1. Cd3Hg3SeTe5 (space group P3m1, No. 156), Hg_i (q = 0), 36-atom cell, from the pure elements: AM05 (remark: doubtful: it includes the strain energy of another functional's geometry) E_f 0.85 eV
2. SrCaIrPtSn4 (space group Amm2): WC (remark: doubtful: it includes the strain energy of another functional's geometry) formation energy referenced to the Amm2 phases of Sr2IrPtSn4 and Ca2IrPtSn4 1.537 meV/atom
3. Li4O5Se(001) surface (space group C2/c, No. 15), 11.6 Å film: LDA IP 5.64 eV
4. HfS2, sheet: r²SCAN lattice parameter along the a axis 3.649 Å, geometric thickness (center to center of the outermost atoms) 2.863 Å
5. AgInTiZn(110) surface (space group P4mm, No. 99), 6.3 Å film: r²SCAN work function Φ 4.20 eV
6. La2NiPtZn4 (space group Amm2, No. 38): GGA-PBEsol average DOS within approximately ±0.4 eV of the Fermi level 0.472 states/eV per atom
7. NTa2 (space group P-31m, No. 162), Na_Ta, 1 in 18: rev-vdW-DF2 average DOS within approximately ±0.4 eV of the Fermi level 0.322 states/eV per atom
8. I6MgPb2 (space group C2/m, No. 12): HSE06+D3 mean atomic volume 41.7 Å^3/atom
9. Ag2InSc (space group Fm-3m, No. 225): SG4 (remark: doubtful) average DOS within approximately ±0.4 eV of the Fermi level 0.455 states/eV per atom
10. SiSn(001) surface (space group Fmmm, No. 69), 5.5 Å film, hydrogen-capped: r²SCAN calculated minimum direct band gap 1.075 eV
11. Cd2MnO6Sb (space group C2/m, No. 12), Cu_Cd, 1 in 8: GGA-PBEsol (remark: not the ground state) net spin magnetisation per cell 15 Bohr magnetons, max. atomic spin moment ms 3.217 Bohr magnetons
12. CaO2Sr (space group I4_1/amd, No. 141): HSE calculated energy band gap 5.00 eV
13. OPdSc3 (space group Cmcm, No. 63): optPBE-vdW (remark: doubtful: it includes the strain energy of another functional's geometry) heat of formation -1.67 eV atom⁻¹
14. Ag3Bi4LiO8Se4Zr2 (space group C222, No. 21): MACE-MPA-0 (machine-learned potential) Γ-point frequency of the computational cell's topmost phonon branch 576.5 1/cm
15. NiPd3(100) surface (space group I4/mmm, No. 139), 7.6 Å film: HSE (remark: doubtful: it includes the strain energy of another functional's geometry) surface energy σ 1.19 J m⁻²
16. Ta3TiC3Si (space group Cm), neutral Ti-on-Ta antisite (site 3 of 3), 24-atom cell, from the pure elements: OFR2 (remark: doubtful: it includes the strain energy of another functional's geometry) E_f -0.58 eV
17. Bi2La4Sb2Sc3Zr (space group C2, No. 5): HSE heat of formation -0.91 eV atom⁻¹
18. WTi2O6 (space group C222), Nb substituting for W, 1 in 4: r²SCAN lattice parameter along the a axis 5.740 Å, cell length b 10.10 Å, unit-cell edge length c 6.494 Å, average distance from the dopant site to its 4 nearest neighbors 1.859 Å, relative change in volume per atom 0.210 %
19. Sr6ZnIn (space group C2/m), neutral Sr vacancy (12-fold site), 32-atom cell, from the pure elements: BEEF-vdW (remark: doubtful: it includes the strain energy of another functional's geometry) E_f 1.00 eV
20. MgHfIr2 (space group Fm-3m), (110) surface, 4.5 Å film: r²SCAN (remark: doubtful) average DOS within approximately ±0.2 eV of the Fermi level 0.344 states/eV per atom
21. Zr2Ga (space group P63/mmc): r²SCAN lattice parameter along the a axis 4.858 Å, unit-cell edge length c 5.857 Å
22. MgNZr2(11-20) surface (space group R3m, No. 160), 9.8 Å film: r²SCAN work function Φ 3.12 eV
23. AgCsF6RbSc (space group R3, No. 146): r²SCAN (remark: doubtful: the cell and its end members may not have kept one structure) formation energy referenced to the R-3 phases of Rb2ScAgF6 and Cs2ScAgF6 2.576 meV/atom
24. Au2BaGa2 (space group I4/mmm, No. 139): r²SCAN lattice parameter along the a axis 4.578 Å, unit-cell edge length c 11.07 Å